Computed values

- Ca<sub>2</sub>ZrVO<sub>6</sub> (space group C2/m): r²SCAN+U d<sub>NN</sub>(V–O) 1.89 Å, d<sub>NN</sub>(Zr–O) 2.07 Å, d<sub>NN</sub>(Ca–O) 2.36 Å